Computed values

Cl₂MnO₂Sn₂ (space group C2/m, #12) / HSEsol (remark: not the ground state) / net spin moment 0.7 μB/atom
LaRh₄Sn₆ (space group I4̄2m, #121) / r²SCAN / V/N 22 Å^3/atom
CaMgP2Se6 (space group R3), sheet, 3 layers / r2SCAN+rVV10 / conduction band minimum below the vacuum level 4.0 eV
B₂CaInO₆ (space group R3̄, #148), Ga at the In position, on 1 of 4 sublattice sites / HSE / substitution energy -0.2 eV
Cu₂Si₂Sr (space group I4/mmm, #139), (100) surface, 6.2 Å thin film / SOGGA (remark: doubtful: it includes the strain energy of another functional's geometry) / surface energy 1.3 J m-2
Mg3IrCu2 (space group P-3m1) / GGA-PBEsol / formation enthalpy -0.1 eV/atom
SnSiCo6Ge4 (space group P6/mmm) / r²SCAN / V/N 14 Å^3/atom
In₂Mg (space group I4/mmm, #139), neutral Mg-site vacancy, 27-atom host supercell / GGA-PBEsol / average displacement of first-nearest-neighbor atoms away from the defect site -0.049 angstrom / maximum host-atom displacement 0.051 angstrom
RuPt2Ni2Al5 (space group P4mm), (110) surface, 8.5 Å film / LDA / workfunction 5.0 eV
Co2Cu2In2BiSb (space group Pm) / r²SCAN / V/N 17 Å^3/atom
FeIr₄Ru₄ (space group I4/mmm, #139), (110) surface, 11.3 Å thin film / HSE (remark: doubtful) / workfunction 5.0 eV
Ag₃CsP₂Rb₂ (space group R3̄m, #166) / PET-OMat-S (machine-learned potential) / V/N 31 Å^3/atom